Simulation summary

Formula  Symmetry  System  Theory  Remark  Result
vanadium monoxide  No. 166  -  rev-vdW-DF2  -  lowest ω_opt(Γ) (< 0 if imaginary) 277.6 cm-1
AlMgPSe  No. 160  -  HSE  without LO-TO splitting  top zone-centre optical mode 413 cm-1
CuW  No. 123  -  GGA-PBEsol  -  mean atomic volume 13.6 Å³/atom
F2Lu2OSe  No. 166  +2% biaxial strain in the (11-20) plane, other dimensions held  GGA-PBEsol  -  lowest ω_opt(Γ) (< 0 if imaginary) 46.97 cm-1; average high-frequency dielectric constant 5.086; orientationally averaged refractive index in the long-wavelength limit 2.255
ordered LiSrP0.5As0.5  No. 187  -  MACE-MPA-0 (machine-learned potential)  -  formation enthalpy -1.00 eV atom⁻¹
RbKAlF5  Pmmm  -  r²SCAN+D3(BJ)-ATM  without LO-TO splitting  top zone-centre optical mode 638 cm-1
Ga3InP3Sb  Amm2  -  rSCAN  doubtful: it includes the strain energy of another functional's geometry  formation enthalpy -0.38 eV atom⁻¹
Co2GaGe2  No. 164  -  HSEsol  -  calculated E_gap 0.00 eV